Formula & Space group & Case & Method & Remark & Formation energy of a close antisite pair [eV] \\
\hline
silver metagermanate (Ag₂GeO₃) & P2₁2₁2₁, #19 & single Ag ↔ Ge site swap, charge: 0 & r²SCAN & - & 3.86 \\
B₆Sb & R3̄m, #166 & single B ↔ Sb site swap, charge: 0 & r²SCAN & - & 3.36 \\
1T-vanadium disulfide & P3̄m1, #164 & single S ↔ V site swap, charge: 0 & r2SCAN+rVV10 & ends as another defect, in which an exchanged atom lies far from the site that it was given & 3.15 \\
NaZnZr₂F₁₁ & C2/m, #12 & single Na ↔ Zn site swap, charge: 0 & r²SCAN & - & 0.74 \\
Ni₅Ge₃ & C2/c, #15 & single Ge ↔ Ni site swap, charge: 0 & r²SCAN & - & 2.14 \\
yttrium tetraboride (YB₄) & P4/mbm, #127 & single B ↔ Y site swap, charge: 0 & r²SCAN & ends as another defect, in which an exchanged atom lies far from the site that it was given & 10.53 \\
Ba₃Sn₅ & Cmcm, #63 & single Ba ↔ Sn site swap, charge: 0 & r²SCAN & ends as another defect, in which an exchanged atom lies far from the site that it was given & 1.31 \\
Ag₃BiSe₄ & C2/m, #12 & single Ag ↔ Bi site swap, charge: 0 & r²SCAN & - & 0.50 \\
monoclinic aluminum niobate & C2/m, #12 & single Al ↔ Nb site swap, charge: 0 & r²SCAN & - & 1.39 \\
Sr₄Nb₂O₉ & P6₃/m, #176 & single Nb ↔ Sr site swap, charge: 0 & r²SCAN & - & 3.42 \\
CuAu3 & Pm-3m & Au and Cu on each other's sites, charge: 0 & r²SCAN & - & 0.15 \\
Ca₆HfO₈ & Fm3̄m, #225 & single Ca ↔ Hf site swap, charge: 0 & r²SCAN & - & 2.06 \\
BaGeTeO₆ & P6̄c2, #188 & single Ge ↔ Te site swap, charge: 0 & r²SCAN & - & 1.28 \\
Ag₃BiCd₂O₆ & C2/m, #12 & single Ag ↔ Cd site swap, charge: 0 & r²SCAN & - & 1.58 \\
Sr₂ScF₇ & P2₁/c, #14 & single Sc ↔ Sr site swap, charge: 0 & r²SCAN & - & 1.90 \\
Y₃Ag₃Ga₈ & Immm, #71 & single Ag ↔ Ga site swap, charge: 0 & r²SCAN & - & 0.23 \\
silver dichromate (Ag₂Cr₂O₇) & P1̄, #2 & single Ag ↔ Cr site swap, charge: 0 & r²SCAN & - & 3.89 \\
boron carbide (B₄C) & Cm, #8 & single B ↔ C site swap, charge: 0 & r²SCAN & - & 0.25 \\
BaZn₂Sb₂ & Pnma, #62 & single Sb ↔ Zn site swap, charge: 0 & r2SCAN+rVV10 & - & 2.30 \\
Ba₂LaSbO₆ & C2/m, #12 & single Ba ↔ La site swap, charge: 0 & r²SCAN & - & 1.85 \\
AcNpN₃ & R3̄c, #167 & single Ac ↔ Np site swap, charge: 0 & r²SCAN & - & 5.21 \\
MnNbF₆ & Fm3̄m, #225 & single Mn ↔ Nb site swap, charge: 0 & r2SCAN+U & - & 1.95 \\
Sr3Al2Ge4 & C2/m & Al and Ge on each other's sites, charge: 0 & r²SCAN & - & 1.08 \\
silver gallium oxide (AgGaO₂) & Pna2₁, #33 & single Ag ↔ Ga site swap, charge: 0 & r²SCAN & - & 2.38 \\